{"compound": "F8 Ni2 Pt1", "space_group": "C2/m, monoclinic", "system": "(001) facet, 8.3 Å thin film", "method": "PBEsol+DMFT", "remark": "not the ground state", "maximum PM-phase persistent d-shell moment [μ_B]": 1.935, "maximum short-time (τ = 0) d-shell moment [μ_B]": 1.953}
{"compound": "Cr1 Ir3", "space_group": "Pm3̄m, cubic", "method": "PBEsol+DMFT", "maximum PM-phase persistent d-shell moment [μ_B]": 0.994, "maximum short-time (τ = 0) d-shell moment [μ_B]": 2.252, "mass enhancement m*/m": 1.688}
{"compound": "KSr2RuO5", "space_group": "Immm", "system": "(010) surface, 6.1 Å film", "method": "PBEsol+DMFT", "remark": "not the ground state", "maximum PM-phase persistent d-shell moment [μ_B]": 2.266, "maximum short-time (τ = 0) d-shell moment [μ_B]": 2.599}
{"compound": "C4 Hg1 Mn1 N4 Se4", "space_group": "P1, triclinic", "method": "PBEsol+DMFT", "maximum PM-phase persistent d-shell moment [μ_B]": 4.708, "maximum short-time (τ = 0) d-shell moment [μ_B]": 4.740}
{"compound": "D019 Fe₃Ge", "space_group": "P6₃/mmc, hexagonal", "system": "(101̄1) facet, 9.0 Å thin film", "method": "PBEsol+DMFT", "maximum PM-phase persistent d-shell moment [μ_B]": 2.127, "maximum short-time (τ = 0) d-shell moment [μ_B]": 2.510}
{"compound": "Ca1 Ga3 Ru2", "space_group": "Cmcm, orthorhombic", "system": "gold at the ruthenium position, 1 out of 8", "method": "PBEsol+DMFT", "maximum PM-phase persistent d-shell moment [μ_B]": 0.135, "maximum short-time (τ = 0) d-shell moment [μ_B]": 1.460}
{"compound": "Cr1 La1 Se3", "space_group": "Pnma, orthorhombic", "method": "PBEsol+DMFT", "maximum PM-phase persistent d-shell moment [μ_B]": 3.216, "maximum short-time (τ = 0) d-shell moment [μ_B]": 3.424}
{"compound": "N5 V2 W3", "space_group": "Cm, monoclinic", "method": "PBEsol+DMFT", "maximum PM-phase persistent d-shell moment [μ_B]": 0.205, "maximum short-time (τ = 0) d-shell moment [μ_B]": 1.725}
{"compound": "Fe3 Mn1", "space_group": "I4/mmm, tetragonal", "system": "(100) facet, 5.1 Å thin film", "method": "PBEsol+DMFT", "maximum PM-phase persistent d-shell moment [μ_B]": 3.604, "maximum short-time (τ = 0) d-shell moment [μ_B]": 3.744}
{"compound": "Co1 Ir1 O6 Pb1", "space_group": "P3̄1m, trigonal", "method": "PBEsol+DMFT", "maximum PM-phase persistent d-shell moment [μ_B]": 0.055, "maximum short-time (τ = 0) d-shell moment [μ_B]": 1.161}
{"compound": "Ni2 Pt1 Zn3 Zr3", "space_group": "P6̄2m, hexagonal", "system": "(101̄0) facet, 6.0 Å thin film", "method": "PBEsol+DMFT", "maximum PM-phase persistent d-shell moment [μ_B]": 0.067, "maximum short-time (τ = 0) d-shell moment [μ_B]": 1.016, "mass enhancement m*/m": 1.050}
{"compound": "La2CrGa6", "space_group": "Fm-3m", "system": "neutral Ga-on-Cr antisite, 36-atom cell", "method": "PBEsol+DMFT", "remark": "not the ground state", "maximum PM-phase persistent d-shell moment [μ_B]": 2.311, "maximum short-time (τ = 0) d-shell moment [μ_B]": 2.890}
{"compound": "C3 Hf2 N1 V2", "space_group": "C2/m, monoclinic", "method": "PBEsol+DMFT", "maximum PM-phase persistent d-shell moment [μ_B]": 0.162, "maximum short-time (τ = 0) d-shell moment [μ_B]": 1.760, "mass enhancement m*/m": 1.242}
{"compound": "Co2 Ni1 Pt1", "space_group": "P4/mmm, tetragonal", "system": "neutral platinum monovacancy, 32 atoms/cell", "method": "PBEsol+DMFT", "maximum PM-phase persistent d-shell moment [μ_B]": 1.391, "maximum short-time (τ = 0) d-shell moment [μ_B]": 1.821}
{"compound": "Mn2 Si1 Ta1", "space_group": "Fm3̄m, cubic", "method": "PBEsol+DMFT", "maximum PM-phase persistent d-shell moment [μ_B]": 0.402, "maximum short-time (τ = 0) d-shell moment [μ_B]": 1.846}
{"compound": "cubic perovskite BaNbO3", "space_group": "Pm-3m", "system": "Zr substituting for Nb, 1 in 8", "method": "PBEsol+DMFT", "maximum PM-phase persistent d-shell moment [μ_B]": 0.260, "maximum short-time (τ = 0) d-shell moment [μ_B]": 1.509}